amorphous SiO2 with 4.1 OH per nm², surface O atom (bonded to 2 Si, and to Al of the adsorbate; 0.7 Å below the adsorbate-free surface's top heavy atom) beside reacted AlMe3 (split into C2H6Al (on O) and CH3 (on Si)), coverage 0.69 per nm²
functional: PBEsol ΔSCF on r2SCAN+rVV10 geometries
remark: its lab check passed, but had no case like this; one small patch, and a learned potential made the glass; the surface is metastable, as it has a lower form; other products may be lower
O 1s XPS peak position on a binding-energy scale zeroed at the adsorbate-free surface's vacuum level and calibrated with one measured line: 539.20 eV
O 1s binding energy shift relative to the substrate peak: 1.04 eV